First-principles data

| compound | symmetry | method | energy above the hull (EAH) [meV atom⁻¹] | E_coh per atom [eV/atom] | density [g/cc] | formation energy per atom including spin-orbit coupling [eV/atom] |
|---|---|---|---|---|---|---|
| Cs1 H6 Pb1 Rh1 | No. 156 | r2SCAN | 44 | 2.70 | 5.29 | -0.130 |